DFT results

r²SCAN ΔSCF on r²SCAN+rVV10 geometries gives a surface Hf atom (bonded to 6 O; 0.9 Å below the adsorbate-free surface's top heavy atom) beside reacted SiMe3(NHSiMe3) (split into C3H10NSi (on Hf) and C3H9Si (on O)) on clean m-HfO2(001) (areal coverage of 0.95 per square nanometer) (remark: its lab check passed, but had no case like this; the surface is metastable, as it has a lower form; its calibration, in a metal, may not carry over; other products may be lower; less sure for a transition metal in a compound) an E_B(Hf 4f7/2) (adsorbate-free surface E_vac = 0, calibrated to one experimental line) of 21.96 eV.